- Sr$_2$Zn$_2$(SO$_4$)$_3$S (space group P$\bar{1}$, no. 2), spin polarization neglected: r²SCAN energy of formation -1.97 eV per atom